DFT results

compound, system, method, remark, result
"hydroxylated monoclinic HfO2(-111), with 2.3 terminal OH and 2.3 bridging OH per nm², then modified (OH replaced by F: 3.1 per nm²)", "recoil ejection of HfF2 from the surface, kick along the outward normal to the group HfF2 as a whole with ligands that it shared with its neighbours, which has 5 Hf-O and 1 F-Hf bonds to the surface and whose Hf lies 1.85 Å below the highest atom, 1.31 nm² cell at 0 K, one trajectory after a recoil of 17.37 eV, the departing fragment being the kicked atoms with any ligands that hung on them, less any that have broken away", r2SCAN molecular dynamics, "may be off, as the trajectory didn't conserve energy well", inward force on the departing fragment at 155.8 fs 2.50 eV/Å; inward force on the departing fragment at 205.3 fs 0.78 eV/Å; inward force on the departing fragment at 263.8 fs 0.74 eV/Å
AlN(0001) with three F for every four top Al atoms, "recoil ejection of AlF from the surface, AlF (bridging ligands included) given a 13.7 eV kick normal to and out of the surface, 3 Al-N and 1 F-Al bonds to the surface, Al lying 1.81 Å below the top atom, 1.00 nm² lateral cell, 0 K, one MD run, desorbing fragment = kicked atoms with retained ligands, minus any fragments that broke loose", r2SCAN molecular dynamics, -, inward force on the departing fragment at 104.63 fs -2.13 eV/Å; inward force on the departing fragment at 127.31 fs 2.39 eV/Å; inward force on the departing fragment at 163.78 fs -0.16 eV/Å
"(110) surface of tungsten, initially bare, with 3.5 hydrogen atoms added per square nanometer", "recoil ejection of WH from the surface, outward-normal kick to the whole WH group incl. shared ligands, 10 W-W and 2 H-W bonds to the surface, W 1.06 Å below the highest atom, 0.85 nm² cell, 0 K, single trajectory at 10.88 eV recoil, departing fragment = kicked atoms plus ligands still attached, minus any that broke away", r2SCAN molecular dynamics, -, inward force on the departing fragment at 16.19 fs 3.45 eV/Å; inward force on the departing fragment at 31.59 fs 3.42 eV/Å; inward force on the departing fragment at 51.39 fs 3.73 eV/Å; inward force on the departing fragment at 71.19 fs 3.60 eV/Å; inward force on the departing fragment at 97.04 fs 2.77 eV/Å; inward force on the departing fragment at 131.55 fs 2.01 eV/Å